Calculated properties

O vacancy in the interfacial region of orthorhombic Hf0.5Zr0.5O2(100) on amorphous SiO2, d = 4.5 Å from interface 2 into the orthorhombic Hf0.5Zr0.5O2 layer, nearest neighbours 1 Hf, 2 Zr by HISS (remark: one site in one model; the same calculation in HSE06 missed its lab check) -> transition level above valence band of orthorhombic Hf0.5Zr0.5O2 (+2/+1) 4.31 eV, transition level above valence band of orthorhombic Hf0.5Zr0.5O2 (+1/0) 4.69 eV, transition level above valence band of orthorhombic Hf0.5Zr0.5O2 (0/-2) 5.89 eV